HfO2 in Pca21, Sr on Hf's site next to Y on Hf's site | hybrid DFT (HSE06) | E_bind (energy cost of separating the pair) for Fermi energy at mid-gap: -0.31 eV | E_bind (energy cost of separating the pair) for Fermi energy at the conduction band edge: -0.31 eV | E_bind (energy cost of separating the pair) for neutral pair from neutral constituents: 0.50 eV